{"compound": "ordered HgSe0.25S0.75", "space_group": "P-43m", "method": "PET-MAD-S 1.6 (machine-learned potential)", "bulk elastic modulus [GPa]": 52}
{"compound": "SnZrTiKO6", "space_group": "Cm", "method": "MACE-MPA-0 (machine-learned potential)", "bulk elastic modulus [GPa]": 45}
{"compound": "ordered HgTe0.25S0.75", "space_group": "P-43m", "method": "PET-OMat-S+D3(BJ) (machine-learned potential)", "bulk elastic modulus [GPa]": 50}
{"compound": "ordered Si0.625Ge0.375", "space_group": "P-43m", "method": "GFN1-xTB (tight binding)", "bulk elastic modulus [GPa]": 79}
{"compound": "CdZn3S2Se2", "space_group": "Pm", "method": "Stillinger-Weber (force field)", "bulk elastic modulus [GPa]": 80}
{"compound": "V2MnCoSb2", "space_group": "R3m", "method": "PET-OMat-S (machine-learned potential)", "bulk elastic modulus [GPa]": 119}
{"compound": "ordered Ta0.5Nb0.5S4", "space_group": "P422", "method": "SevenNet-l3i5 (machine-learned potential)", "bulk elastic modulus [GPa]": 55}
{"compound": "Ag3Pd", "space_group": "Pm-3m", "method": "PBE", "bulk elastic modulus [GPa]": 107}
{"compound": "ordered Sn0.25Si0.75S2", "space_group": "C2", "method": "PET-OMAD-S (machine-learned potential)", "bulk elastic modulus [GPa]": 19}
{"compound": "Ga3In2AlP6", "space_group": "Cm", "method": "GFN1-xTB (tight binding)", "bulk elastic modulus [GPa]": 71}
{"compound": "GaAl3In4O12", "space_group": "R3", "method": "PBE", "bulk elastic modulus [GPa]": 166}
{"compound": "diamond cubic Si", "method": "revPBE", "bulk elastic modulus [GPa]": 86, "experimental value": "bulk modulus = 99 GPa (diamond)"}
{"compound": "L12 Pt3Ag", "method": "PBEsol", "bulk elastic modulus [GPa]": 241}
{"compound": "Mo2Nb", "space_group": "Fmmm", "method": "SevenNet-0 (machine-learned potential)", "bulk elastic modulus [GPa]": 216}
{"compound": "B12AsP", "space_group": "R3m", "method": "PBEsol", "bulk elastic modulus [GPa]": 197}
{"compound": "In5AlP3As3", "space_group": "Cm", "method": "PET-OMAD-S (machine-learned potential)", "bulk elastic modulus [GPa]": 61}